Simulation summary

According to r²SCAN+rVV10, a freestanding (001)-oriented film of GeO2 in the α-PbO2 structure (Pbcn, 2 cation layers thick) (indexing cell: 4.3 × 5.3 × 4.8 Å, adsorbates: none) (remark: not checked against measurements; the film left that phase as it relaxed, and what it became depends on the search) has an excess stress per face along the cell's 4.30 Å edge (positive if tensile) of -2.29 N/m, an excess stress per face perpendicular to the cell's 4.30 Å edge (positive if tensile) of -7.08 N/m and a magnitude of the shear excess stress per face along the cell's 4.30 Å edge of 0.00 N/m.